Simulation summary

| compound | functional | remark | result |
|---|---|---|---|
| CH₃CC* → CH₂CC* + H* on the Si-terminated TaSi₂(101̄2) surface | harmonic transition-state theory on optB88-vdW//rev-vdW-DF2 | the same calculation in rev-vdW-DF2 missed its lab check on barriers | log10 of the forward rate constant in s⁻¹ (200 °C) -0.8; log10 of the forward rate constant in s⁻¹ (300 °C) 1.6; log10 of the forward rate constant in s⁻¹ (400 °C) 3.3; log10 of the backward rate constant in s⁻¹ (300 °C, per site at unit coverages) 6.0 |
| SiCl₂CH₂CHCH₂* → CH₂CHCH₂* + SiCl₂* on Ni-terminated δ-Ni₂Si(100) (b < a < c) | harmonic transition-state theory on optB88-vdW//rev-vdW-DF2 | the same calculation in rev-vdW-DF2 missed its lab check on barriers | log10 of the forward rate constant in s⁻¹ (200 °C) 2.4; log10 of the forward rate constant in s⁻¹ (300 °C) 4.2; log10 of the forward rate constant in s⁻¹ (400 °C) 5.4; log10 of the backward rate constant in s⁻¹ (300 °C, per site at unit coverages) 6.5 |
| Rh(CH₂CHCH₂)(CO)₂* dissociation into Rh(CH₂CHCH₂)(CO)* and CO* on Rh(211) | harmonic transition-state theory on RPBE//rev-vdW-DF2 | - | log10 of the forward rate constant in s⁻¹ (200 °C) 12.7; log10 of the forward rate constant in s⁻¹ (300 °C) 12.8; log10 of the forward rate constant in s⁻¹ (400 °C) 12.9; log10 of the backward rate constant in s⁻¹ (300 °C, per site at unit coverages) 8.2; log10 of the reaction probability per collision from the gas (300 °C) 0.0 |
| BHCl₂* → BCl₂* + H* on W(110) | harmonic transition-state theory on r2SCAN+rVV10//rev-vdW-DF2 | the same calculation in rev-vdW-DF2 missed its lab check on barriers | log10 of the forward rate constant in s⁻¹ (200 °C) 9.6; log10 of the forward rate constant in s⁻¹ (300 °C) 10.3; log10 of the forward rate constant in s⁻¹ (400 °C) 10.9; log10 of the backward rate constant in s⁻¹ (300 °C, per site at unit coverages) 9.4; log10 of the reaction probability per collision from the gas (300 °C) 0.0 |
| the reaction ScI2* → ScI* + I* on Al/Sc-terminated Al3Sc(111) | harmonic transition-state theory on RPBE//rev-vdW-DF2 | - | log10 of the forward rate constant in s⁻¹ (200 °C) 3.6; log10 of the forward rate constant in s⁻¹ (300 °C) 5.2; log10 of the forward rate constant in s⁻¹ (400 °C) 6.2; log10 of the backward rate constant in s⁻¹ (300 °C, per site at unit coverages) 12.0 |
| CH₃C(CH)CH* fragmentation step giving CH₃CCH* + CH* on a RhAl(110) slab with an Al/Rh mixed termination | harmonic transition-state theory on RPBE//rev-vdW-DF2 | the saddle has no imaginary mode on a rigid slab; the barrier may be too low, as DFT didn't follow the whole path | log10 of the forward rate constant in s⁻¹ (200 °C) -0.3; log10 of the forward rate constant in s⁻¹ (300 °C) 2.1; log10 of the forward rate constant in s⁻¹ (400 °C) 3.8; log10 of the backward rate constant in s⁻¹ (300 °C, per site at unit coverages) 2.9 |
| reaction Al(C₂H₅)₃Cl* + RuCl₃* → Al(C₂H₅)₂Cl* + Ru(C₂H₅)Cl₃* on the Al-terminated RuAl(100) surface | harmonic transition-state theory on RPBE//rev-vdW-DF2 | a pose with a barely broken bond is lower; a bond is so stretched that an adsorbate may be little more than its pieces; close to its periodic image, so may depend on the cell's size; the barrier may be far too high, as the path may not begin at the reactant's lowest pose; only an estimate, as no saddle converged | log10 of the forward rate constant in s⁻¹ (200 °C, per site at unit coverages) -9.4; log10 of the forward rate constant in s⁻¹ (300 °C, per site at unit coverages) -6.0; log10 of the forward rate constant in s⁻¹ (400 °C, per site at unit coverages) -3.7 |
| reaction MoH2(cyclo[CCHCHCHCH])(Cp)* → MoH2(Cp)* + cyclo[CCHCHCHCH]* on Mo(111) | harmonic transition-state theory on RPBE//rev-vdW-DF2 | - | log10 of the forward rate constant in s⁻¹ (200 °C) 7.7; log10 of the forward rate constant in s⁻¹ (300 °C) 8.6; log10 of the forward rate constant in s⁻¹ (400 °C) 9.3; log10 of the backward rate constant in s⁻¹ (300 °C, per site at unit coverages) 3.1 |